{"compound": "tetragonal Al4CuSc5", "space_group": "P4/mmm", "method": "DFT (r2SCAN)", "electron occupation of the 3d subshell per scandium atom": 1.9, "barycentre of the filled part of the Sc 3d band referenced to the Fermi energy [eV]": -1.77, "electron occupation of the 3d subshell per copper atom": 9.7, "barycentre of the filled part of the Cu 3d band referenced to the Fermi energy [eV]": -3.35, "electron occupation of the 3p subshell per aluminum atom": 2.5, "barycentre of the filled part of the Al 3p band referenced to the Fermi energy [eV]": -2.52}
{"compound": "monoclinic VCr2Se4", "space_group": "C2/m", "method": "DFT (r2SCAN)", "n-type DOS effective mass [m₀]": 3.4, "effective density of states for electrons at room temperature [per cm³]": 1.6e+20, "energy difference from the first conduction band to the next with the same spin [eV]": 0.06, "effective mass of holes [m₀]": 1.1, "hole DOS effective mass [m₀]": 1.2, "effective density of states at the valence band edge at room temperature [per cm³]": 3.2e+19}
{"compound": "monoclinic Sr6AsP3", "space_group": "P21/c", "method": "r²SCAN+rVV10", "computed direct-gap volume deformation potential a_V [eV]": -1.87, "bulk modulus −V(∂P/∂V) [GPa]": 31.2}
{"compound": "Hf3Sb", "space_group": "I-4", "method": "DFT (r2SCAN)", "⟨V_Bader⟩(Hf) [Å^3]": 19.7, "⟨V_Bader⟩(Sb) [Å^3]": 29.7}